Simulation summary

r²SCAN+rVV10 predicts that Co at the coincidence interface of Cu(111) with two sheets of 2H-MoS2 (most favorable segregation site, 1 solute per 1.04 nm², supercell with 19:12 surface cells, rotation angle 6.6°, in-plane strains in MoS2 of -0.2% and -0.2%) (remark: an idealized interface, with no sites tried inside the MoS2) has a closest Co-S separation at the solute atom of 2.15 angstrom, a closest Co-Cu separation at the solute atom of 2.69 angstrom, a closest Co-Mo separation at the solute atom of 2.70 angstrom, a QTAIM charge of the Co solute of 0.28 e, a Hirshfeld magnetic moment of the Co solute of 0.00 μ_B and a Voronoi atomic volume of segregated Co of 12.3 Å³.